First-principles data

Calculations on HfZrS4 (P2/m) with HSE06+D3 yield a min. Zr–1NN distance of 2.553 Å and a longest center-to-vertex distance in the Zr coordination polyhedron of 2.557 Å.